Calculated properties

compound, space group, case, method, remark, result
Pd₂Pt₂NiCu₃, P4/mmm, superlattice with a 2 + 2 repeat, DFT-LDA, -, "N(E) within ~0.4 eV of E_F 1.017 states/eV per atom; electron spin polarization in an energy window around E_F -16.36 %; maximum local spin moment 0.719 μB; spin-orbit-induced magnetic anisotropy energy (positive for an easy axis) -0.042 meV atom⁻¹; MCA energy density (+ easy axis, − easy plane) -0.525 MJ/m³; local orbital moment on the most magnetic species 0.038 μB"
FeIr₃, Pm-3m, -, SCAN, not the ground state; doubtful, N(E) within ~0.4 eV of E_F 1.002 states/eV per atom
HfTaO₄, P2/m, -, DFT-LDA, -, N(E) within ~0.4 eV of E_F 0.617 states/eV per atom
TiAu2, P6/mmm, -, r2SCAN meta-GGA, -, N(E) within ~0.4 eV of E_F 0.687 states/eV per atom